Computed values

r2SCAN+rVV10 run on shorted thin-film capacitor of wurtzite-structured Ga0.67Sc0.33N(0001) with N-terminated TaN(111) as top and bottom electrodes, 8 cation planes thick, ordered alloy with zigzag chains of the rarer cation, rock-salt TaN strained to fit the film, abrupt single-domain model, at the interface that the polarization points toward (remark: not checked against measurements; the electrode is strained by up to 6.5%; an electrode reconstructed) finished: areal density of Ga(film)–N(electrode) contacts = 7.0 per nm², shortest Ga(film)–N(electrode) distance = 1.96 Å, mean contact distance d(Ga_film–N_electrode) = 1.97 Å, areal density of Sc(film)–N(electrode) contacts = 3.5 per nm², shortest Sc(film)–N(electrode) distance = 2.10 Å, mean contact distance d(Sc_film–N_electrode) = 2.10 Å